We ran DFT (PBEsol) on intermetallic Ni₃PdAu₃In₂ [Cm] and found that its enthalpy of formation is -0.13 eV atom⁻¹.

We ran DFT (PBEsol) on YAlCO [R3̄m] and found that its enthalpy of formation is -1.70 eV atom⁻¹.

When intermetallic Sc₅Pt₄Sn [P4/mmm] is calculated with PET-OMat-S (machine-learned potential), the enthalpy of formation is -1.08 eV atom⁻¹.

When CsRbAg₆Se₄ (cesium rubidium silver selenide) [Cm] is calculated with r2SCAN meta-GGA, the enthalpy of formation is -0.53 eV atom⁻¹.

When RbAu₂AsS₄ [I222] is calculated with PBEsol+D3 (remark: doubtful: it includes the strain energy of another functional's geometry), the enthalpy of formation is -0.33 eV atom⁻¹.

When Ag₄TaVP₂O₁₂ [Cm] is calculated with DFT (PBEsol), the enthalpy of formation is -1.76 eV atom⁻¹.

When intermetallic HfPdCuIn [F4̄3m] is calculated with DFT (PBEsol), the enthalpy of formation is -0.47 eV atom⁻¹.

When intermetallic Fe₃Ni [Immm] is calculated with mBEEF (remark: doubtful: it includes the strain energy of another functional's geometry), the enthalpy of formation is -0.05 eV atom⁻¹.

When intermetallic AgCu₉ [Cmmm] is calculated with r2SCAN meta-GGA, the enthalpy of formation is 0.04 eV atom⁻¹.

We ran LAK on intermetallic TiCuAg₃Al [Amm2] (remark: doubtful: it includes the strain energy of another functional's geometry) and found that its enthalpy of formation is 0.13 eV atom⁻¹.

We ran SevenNet-l3i5 (machine-learned potential) on BaCa₂Ag₃O₆ (barium calcium silver oxide) [C2/m] and found that its enthalpy of formation is -1.42 eV atom⁻¹.

We ran PET-OMat-S (machine-learned potential) on intermetallic Co₂Ni₃Pt₅Cu₆ [P1] and found that its enthalpy of formation is -0.01 eV atom⁻¹.